{"formula": "monoclinic MoTe16W7", "sg": "No. 6", "xc": "Boltzmann equation in r2SCAN+rVV10", "remark": "without scattering by electrons; metallic, and in good metals electrons carry most of the heat; the lattice part leaves out scattering by electrons, so may be too high", "ratio of the best direction's lattice thermal conductivity to the worst's at 300 K by the Boltzmann equation in r2SCAN": 12.67, "lattice thermal conductivity in its worst direction at 300 K by the Boltzmann equation in r2SCAN [W/(m K)]": 1.06, "mean lattice thermal conductivity at 300 K by the Boltzmann equation in r2SCAN [W/(m K)]": 8.39}
{"formula": "orthorhombic O6Pt2Ti", "sg": "No. 58", "xc": "r2SCAN", "lattice thermal conductivity along a at 300 K by the Boltzmann equation in r2SCAN [W/(m K)]": 6.22, "lattice thermal conductivity along b at 300 K by the Boltzmann equation in r2SCAN [W/(m K)]": 7.36, "lattice thermal conductivity along c at 300 K by the Boltzmann equation in r2SCAN [W/(m K)]": 27.09, "free path beyond which half of the heat is carried at 300 K by the Boltzmann equation in r2SCAN [nm]": 45.5, "mean lattice thermal conductivity with one isotope of each element at 300 K by the Boltzmann equation in r2SCAN [W/(m K)]": 13.63, "share of the heat-carrying phonons' scattering that is by four-phonon collisions at 300 K by the Boltzmann equation in r2SCAN [%]": 8.7}